{"compound": "Y4MgAg2Au", "space_group": "R-3m", "method": "r2SCAN meta-GGA", "bare Drude plasma energy [eV]": 3.68, "smallest principal value of unscreened ħω_p [eV]": 3.38, "lowest plasmon frequency [eV]": 11.36, "Q_LSP (−ε′/ε″) at 633 nm": 0.22, "αs (opaque sample) [%]": 42, "visible light transmittance of a 10 nm film [%]": 39}
{"compound": "F12Hg3NaRb4", "space_group": "Im-3m", "method": "r2SCAN meta-GGA", "modulus of rigidity [GPa]": 15.7, "Young's modulus E [GPa]": 42.5, "ν": 0.35, "density [g/cm³]": 5.54, "incompressibility K [GPa]": 47.7, "universal anisotropy index A^U": 0.45}
{"compound": "C16H23N3O5", "space_group": "P1", "method": "r2SCAN+rVV10", "formation energy [eV atom⁻¹]": -0.3}
{"compound": "Br4CsNbO", "space_group": "C2", "method": "HSE06 hybrid DFT", "calculated band-gap energy [eV]": 2.9}
{"compound": "CaF5Zn", "space_group": "C2/c", "method": "HSE06 hybrid DFT", "calculated band-gap energy [eV]": 0.7}
{"compound": "CuIn4Y", "space_group": "Cmcm", "method": "r2SCAN meta-GGA", "bare Drude plasma energy [eV]": 4.63, "smallest principal value of unscreened ħω_p [eV]": 4.35, "lowest plasmon frequency [eV]": 12.06, "Q_LSP (−ε′/ε″) at 633 nm": 0.39, "αs (opaque sample) [%]": 30, "visible light transmittance of a 10 nm film [%]": 15}
{"compound": "Li4CoSnO6", "space_group": "C2", "method": "r2SCAN+U", "net spin moment [μB per atom]": 0.0}
{"compound": "GaPd5Y2", "space_group": "I4mm", "method": "r2SCAN meta-GGA", "formation energy [eV atom⁻¹]": -0.8}
{"compound": "Pt7Sb2Sn", "space_group": "I4/mmm", "system": "121Sb Mössbauer spectrum", "method": "r2SCAN meta-GGA", "Sb Mössbauer shift δ (w.r.t. InSb) [mm/s]": 2.62, "signed quadrupole coupling constant (QCC) of Sb [mm/s]": 1.99, "electric field gradient (EFG) Vzz at antimony nuclei [×10²¹ V/m²]": -4.53, "EFG asymmetry parameter η at the Sb site": 0.00}
{"compound": "CuRbS2Zn", "space_group": "Cmme", "method": "r2SCAN+SOC", "r2SCAN band gap with spin-orbit coupling [eV]": 2.46}
{"compound": "NiPt4Cu4", "space_group": "I4/mmm", "method": "r2SCAN meta-GGA", "electric field gradient (EFG) Vzz at nickel nuclei [×10²¹ V/m²]": 0.61, "EFG asymmetry parameter η at the Ni site": 0.00, "absolute value of eQV_zz/h at the nickel nucleus [MHz]": 2.38, "highest ν_NQR(Ni) [MHz]": 1.19, "electric field gradient (EFG) Vzz at copper nuclei [×10²¹ V/m²]": 0.75, "EFG asymmetry parameter η at the Cu site": 0.22}
{"compound": "Tb2OSeF2", "space_group": "P63/m", "method": "r2SCAN meta-GGA", "Bader volume averaged over Tb sites [Å³]": 14.1, "Bader volume averaged over O sites [Å³]": 12.0, "Bader volume averaged over Se sites [Å³]": 29.6, "Bader volume averaged over F sites [Å³]": 12.5}